Calculated properties

| formula | case | theory | remark | energy relative to the polar o-phase (Pca2_1) [meV per formula unit] |
|---|---|---|---|---|
| antipolar orthorhombic (Pbca) Hf0.5Zr0.5O2 with Ba on 3.12% of the cation sites and W on 3.12% of the cation sites | stress-free, one quasi-random Hf15Zr15BaWO64 cell | DFT (LDA) | not checked against measurements | -20.9 |
| yttrium and vanadium co-doped HfO₂, antipolar orthorhombic phase (Pbca), at 9.38% and 9.38% of cation sites, respectively | σ = 0, single SQS configuration, Hf₂₆Y₃V₃O₆₄ | HSE06 on r²SCAN+rVV10 geometries | not checked against measurements | 38.8 |
| O-deficient, Ho-doped monoclinic HfO₂ (P21/c), 18.8% of cation sites holding Ho and 4.69% of O sites empty for charge neutrality | σ = 0, single SQS configuration, Hf₂₆Ho₆O₆₁ | r²SCAN+rVV10 | not checked against measurements; the polar phase is strongly distorted | -1.1 |
| antipolar orthorhombic (Pbca) ZrO2 with Sc on 6.25% of the cation sites, compensating vacancies on 1.56% of the O sites and uncompensated vacancies on 3.12% of the O sites | stress-free, one quasi-random Zr30Sc2O61 cell | DFT (LDA) | not checked against measurements | -11.7 |
| non-polar orthorhombic (Pbcn) ZrO2 with S on 6.25% of the anion sites | supercell of Zr₃₂O₆₀S₄, σ_ij = 0 for all components | r²SCAN+rVV10 | not checked against measurements | 50.7 |
| monoclinic (P21/c) HfO2 with Sr on 3.12% of the cation sites, compensating vacancies on 1.56% of the O sites and uncompensated vacancies on 1.56% of the O sites | stress-free, one quasi-random Hf31SrO62 cell | r²SCAN+rVV10 | not checked against measurements | -27.6 |
| aluminum and molybdenum co-doped HfO₂, antipolar orthorhombic phase (Pbca), at 12.5% and 6.25% of cation sites, respectively | σ = 0, single SQS configuration, Hf₂₆Al₄Mo₂O₆₄ | DFT-PBEsol | not checked against measurements | 20.2 |
| antipolar orthorhombic (Pbca) HfO2 with Sc on 6.25% of the cation sites and W on 3.12% of the cation sites | stress-free, one quasi-random Hf29Sc2WO64 cell | DFT (LDA) | not checked against measurements | -17.1 |